ordered Ta0.5Nb0.5N [P-6m2] / DFT (LDA) / bulk modulus: 367 GPa
Cd3SSeTe [Cm] / DFT (PBE) / lattice constant a: 14.66 Å / lattice constant b: 4.421 Å / lattice constant c: 6.231 Å / density: 5.231 g/cm³ / mean distance to the nearest neighbour: 2.642 Å / β of the conventional cell: 115.1 °